Within r²SCAN, Bi6O8Se (space group R-3) is found to have a median energy of the optical transitions of 5.193 eV.

Within BEEF-vdW, Ag3TiF7 (space group R3m) is found to have a median energy of the optical transitions of 7.034 eV.

WTeO6 (space group P3) was studied in r²SCAN, where its median energy of the optical transitions equals 5.406 eV and its energy relative to the R-3 order equals -2.179 meV/atom.

Within mBJ, GeZrO3 (space group Pm-3m) is found to have a median energy of the optical transitions of 5.481 eV.

Within PBEsol, Li2TlAsS4 (space group I-42m) (ε_biax = +1.5% in the (100) plane) is found to have a median energy of the optical transitions of 4.944 eV, an energy relative to the unstrained cell of 1.139 meV/atom and a mean in-plane stress, positive in tension of 0.629 GPa.

La2AlInO6 (space group R-3) was studied in MS2, where its median energy of the optical transitions equals 8.576 eV.

Within r²SCAN, In2Al6Sb5As3 (space group P3m1) ((0001)-plane biaxial strain: -1.5%, cell clamped out of plane) is found to have a median energy of the optical transitions of 4.111 eV, an energy relative to the unstrained cell of 5.809 meV/atom and a mean in-plane stress, positive in tension of -2.256 GPa.

Cu2C2N2TeSe (space group P3m1) was studied in r²SCAN, where its median energy of the optical transitions equals 5.100 eV.

SrCuSeF (space group P4/nmm) (ε_biax = +1.5% in the (001) plane) was studied in PBEsol, where its median energy of the optical transitions equals 5.049 eV, its energy relative to the unstrained cell equals 2.276 meV/atom and its mean in-plane stress, positive in tension equals 1.470 GPa.

AuVO3 (space group R-3) was studied in r²SCAN, where its median energy of the optical transitions equals 2.935 eV.

Within SCAN, In2SSe2 (space group I41md) (external pressure of 2 GPa) is found to have a median energy of the optical transitions of 5.671 eV.

YCl3 (space group Pmmn) was studied in LDA, where its median energy of the optical transitions equals 7.875 eV.

beta-AgGaO2 (ε_biax = -0.5% in the (100) plane) was studied in PBEsol, where its median energy of the optical transitions equals 3.861 eV, its energy relative to the unstrained cell equals 0.365 meV/atom and its mean in-plane stress, positive in tension equals -0.745 GPa.

Within HSE06+D3(BJ), AgSbO2 (space group Pma2) is found to have a median energy of the optical transitions of 6.033 eV.

chalcopyrite CuBSe2 (space group I-42d) (ε_biax = +1% in the (100) plane) was studied in TASK, where its median energy of the optical transitions equals 5.990 eV.

CdZnSi2O6 (space group P3m1) was studied in r²SCAN, where its median energy of the optical transitions equals 9.380 eV.

Within PBEsol, Fr2NiH4 (space group I4/mmm) (external pressure of 3 GPa) is found to have a median energy of the optical transitions of 6.507 eV.

Within SCAN+rVV10, ZnGaSiN3 (space group Cc) is found to have a median energy of the optical transitions of 8.925 eV.

SnS2 (space group P-6m2) was studied in LDA, where its median energy of the optical transitions equals 4.949 eV.

Sr4TaVN2O6 (space group Amm2) was studied in r²SCAN, where its median energy of the optical transitions equals 5.858 eV.

Within revM11, CsGeBr3 (space group P4/mmm) is found to have a median energy of the optical transitions of 9.716 eV.

MgMoO4 (space group P4/nbm) was studied in PBEsol, where its median energy of the optical transitions equals 6.247 eV.

hexagonal LiO (space group P63/mmc) (uniaxial [1-100] strain of +1.5%, laterally clamped) was studied in TASK, where its median energy of the optical transitions equals 12.63 eV.

Within rev-vdW-DF2, CuC2N3 (space group Cmcm) (+2.4% shear, axes [001] and [100]) is found to have a median energy of the optical transitions of 5.020 eV, an energy relative to the unstrained cell of 0.004 meV/atom and a shear stress of 0.006 GPa.

Cu2C2N2SeS (space group P3m1) was studied in r²SCAN, where its median energy of the optical transitions equals 5.476 eV.

Ba3As2S8 (space group P-3m1) (ε_biax = +0.75% in the (0001) plane) was studied in PBEsol, where its median energy of the optical transitions equals 5.628 eV, its energy relative to the unstrained cell equals 0.632 meV/atom and its mean in-plane stress, positive in tension equals 0.596 GPa.

Within PBEsol, AgVO3 (space group C2/m) is found to have a median energy of the optical transitions of 4.687 eV.

Cd3HgS4 (space group R3m) (ε_biax = +3% in the (11-20) plane) was studied in r²SCAN, where its median energy of the optical transitions equals 5.205 eV, its energy relative to the unstrained cell equals 12.03 meV/atom and its mean in-plane stress, positive in tension equals 2.658 GPa.

Within r²SCAN, ZnTe (space group P42/mnm) (+3% shear, axes [110] and [001]) is found to have a median energy of the optical transitions of 4.723 eV, an energy relative to the unstrained cell of 1.575 meV/atom and a shear stress of 0.581 GPa.

Within r²SCAN, Sr2Sc2O5 (space group P4/mmm) is found to have a median energy of the optical transitions of 8.358 eV.

Within r²SCAN, Ba3In2O6 (space group I4/mmm) is found to have a median energy of the optical transitions of 8.043 eV.

Within PBEsol, orthorhombic AgAlO2 is found to have a median energy of the optical transitions of 7.203 eV.